chromium vanadate-III(112) surface by r²SCAN -> specific surface energy 1.0 J/m²
BaPbAl4O8 in Imm2 by HSE06, of the electrons alone, at long wavelengths -> birefringence 0.017, index of refraction (n) 1.783